DFT results

DD-RSH-CAM, as a correction to r²SCAN gives Ca2NF (101) (I41/amd) (atoms: as cut) a depth of the valence band maximum below the vacuum level from DD-RSH-CAM of 3.26 eV and an EA (DD-RSH-CAM) of -0.33 eV.

DD-RSH-CAM, as a correction to r²SCAN+rVV10 predicts that GaClF2 (001) (P-1) has a depth of the valence band maximum below the vacuum level from DD-RSH-CAM of 10.43 eV and an EA (DD-RSH-CAM) of 3.04 eV.

DD-RSH-CAM, as a correction to r²SCAN+rVV10 gives LuCsO2 (0001) (P63/mmc) a depth of the valence band maximum below the vacuum level from DD-RSH-CAM of 3.09 eV and an EA (DD-RSH-CAM) of -2.26 eV.

DD-RSH-CAM, as a correction to r²SCAN+rVV10 predicts that Al2Cs3H3F6 (10-10) (P63/m) has a depth of the valence band maximum below the vacuum level from DD-RSH-CAM of 7.48 eV and an EA (DD-RSH-CAM) of -0.45 eV.

DD-RSH-CAM, as a correction to r²SCAN+rVV10 gives the (010) surface of Ba2(PO4)Br (Pbcm) a depth of the valence band maximum below the vacuum level from DD-RSH-CAM of 7.99 eV and an EA (DD-RSH-CAM) of 0.46 eV.

DD-RSH-CAM, as a correction to r²SCAN+rVV10 predicts that MgCs7Te5F23 (010) (P-1) (remark: from the mean of two faces 1.5 eV apart) has a depth of the valence band maximum below the vacuum level from DD-RSH-CAM of 5.65 eV and an EA (DD-RSH-CAM) of 0.72 eV.

DD-RSH-CAM, as a correction to r²SCAN+rVV10 gives InBeMgCuTe4 (110) (I-4) a depth of the valence band maximum below the vacuum level from DD-RSH-CAM of 5.77 eV and an EA (DD-RSH-CAM) of 3.47 eV.

DD-RSH-CAM, as a correction to r²SCAN+rVV10 gives the (001) surface of RbK2NaMg6Sn2O12 (C2/m) a depth of the valence band maximum below the vacuum level from DD-RSH-CAM of 2.63 eV and an EA (DD-RSH-CAM) of -4.22 eV.

DD-RSH-CAM, as a correction to r²SCAN+rVV10 gives AlVP4O14 (-111) (P-1) (remark: about 0.3 eV less on a face of like energy) a depth of the valence band maximum below the vacuum level from DD-RSH-CAM of 12.58 eV and an EA (DD-RSH-CAM) of 8.43 eV.

DD-RSH-CAM, as a correction to r²SCAN predicts that the (001) surface of rock-salt MgS (Fm-3m) (atoms: as cut) has a depth of the valence band maximum below the vacuum level from DD-RSH-CAM of 5.60 eV and an EA (DD-RSH-CAM) of 1.14 eV.

DD-RSH-CAM, as a correction to r²SCAN+rVV10 predicts that BaHfB2O6 (10-14) (R-3) (remark: about 0.7 eV less on a face of like energy) has a depth of the valence band maximum below the vacuum level from DD-RSH-CAM of 8.83 eV and an EA (DD-RSH-CAM) of 0.11 eV.

DD-RSH-CAM, as a correction to r²SCAN+rVV10 predicts that the (10-11) surface of palmierite-type Ba3Nb2O8 (R-3m) (remark: about 1.4 eV more on a face of like energy) has a depth of the valence band maximum below the vacuum level from DD-RSH-CAM of 6.76 eV and an EA (DD-RSH-CAM) of -0.93 eV.